| formula | system | functional | remark | result |
|---|---|---|---|---|
| Cu(111) (clean surface) | tetrakis(dimethylamido)hafnium adsorbed on a full inhibitor layer of butylamine (bound by BuNH2 → C4H10N* + ½ H2; 6.1 per nm²), 1.48 nm² cell, gas at 10 Pa | transition-state theory on r2SCAN+rVV10 | not checked against measurements; with estimated vibrations | log10 of the equilibrium fractional coverage by the intact molecule, ignoring reactions (250 °C) -11.5 |
| hydrogen-terminated Si(001)-2×1 surface, in-plane strain +1.5% (positive = tensile) | reaction H* + H* → H2(g) (recombinative desorption) at the two atoms of one dimer (Si-H and Si-H), 2.44 nm² cell | RPBE//r2SCAN+rVV10 | not checked against measurements | reaction energy (to the separated products) 1.86 eV; reaction energy (to the adsorbed products, before desorption) 1.87 eV; desorption energy of the gaseous product -0.01 eV |
| perovskite compound CaZrO3 | (111) film at -2% biaxial strain, space group P21/c, pseudocubic axes a ≤ b ≤ c | PBEsol on r2SCAN+rVV10 geometries | not checked against measurements | mean Born effective charge of Ca along a 2.33 e; mean Born effective charge of Ca along b 2.45 e; mean Born effective charge of Ca along c 2.45 e; mean Born effective charge of Zr along a 5.75 e; mean Born effective charge of Zr along b 5.85 e; mean Born effective charge of Zr along c 5.85 e |
| Sb adatom on a freestanding 2H-MoSe2 monolayer | - | rev-vdW-DF2 | not checked against measurements | binding energy of the free neutral atom to the sheet (positive if bound) 0.36 eV |
| amorphous SiO2 with 4.1 OH/nm² | reaction O-H* + SiH(NMe2)3 → O-SiH(NMe2)2* + HNMe2 (SiH(NMe2)3 = tris(dimethylamino)silane) at a full inhibitor layer of (dimethylamino)trimethylsilane (bound by SiMe3(NMe2) + H* → SiC3H9* + C2H7N; 2.8 per nm²), less one molecule per cell,, 1.45 nm² cell | optB88-vdW//r2SCAN+rVV10 | not checked against measurements; a higher saddle may lie on the way; an unconfirmed saddle; one patch of a glass that a learned potential made; the slab has a lower form | transition-state energy (relative to the separated reactants) -0.08 eV; activation barrier (from the adsorbed state) 0.90 eV; shift of the transition-state energy by the inhibitor (inhibited less uninhibited surface, each at its best site) 0.75 eV |
| a-SiCN:H with 39 at.% H (modeled as Si36N22C28H54) | one HF molecule, at one cell's lowest site, centred 1.89 Å from the nearest atom of the undisturbed glass, closest contact H to N 1.34 Å | rev-vdW-DF2 on r2SCAN+rVV10 geometries | not checked against measurements; the glass is a bond-switching model; for the intact gas, which may also react with the glass | solution energy (from the free gas, negative if bound) -0.67 eV |
| gas-phase reaction Ru(C6H6)(tmm) → Ru(tmm) + C6H6 | tmm: trimethylenemethane | PBE0-D3(BJ) | not checked against measurements | reaction enthalpy at 298 K 283.6 kJ/mol; reaction entropy at 298 K and 1 bar 175 J/(mol K) |
| pristine TiO2-terminated (001) facet of SrTiO3 in its tetragonal phase | etch step CH3Cl(g) → CH3 (on 1 O) + Cl (on 1 Ti) (CH3Cl breaking its C-Cl bond), 1.21 nm² cell | transition-state theory on RPBE//r2SCAN+rVV10 | not checked against measurements | log10 of the rate of crossing the barrier in s⁻¹ (from the gas at 1 Torr, per free site, 25 °C) -24.9; log10 of the rate of crossing the barrier in s⁻¹ (from the gas at 1 Torr, per free site, 250 °C) -13.7; log10 of the rate of crossing the barrier in s⁻¹ (from the gas at 1 Torr, per free site, 600 °C) -7.5 |